## monoclinic SnGe4 (Cm), point defect In_Sn (site 1 of 2), 1 in 6
r2SCAN+D3(BJ) results
remark: doubtful: it includes the strain energy of another functional's geometry
ΔE_sub: 0.29 eV

## cubic Ti7GaN2 (Fm-3m), point defect H_N, 1 in 8
hybrid DFT (HSE06) results
remark: doubtful: it includes the strain energy of another functional's geometry
ΔE_sub: 3.30 eV

## trigonal Cd2HgSeTe2 (P3m1), point defect Cl_Se (site 1 of 2), 1 in 6
TM results
remark: doubtful: it includes the strain energy of another functional's geometry
ΔE_sub: 0.27 eV

## TaMoN (P4/nmm), Cl substituting for N, 1 in 8
hybrid DFT (HSE06) results
ΔE_sub: 5.69 eV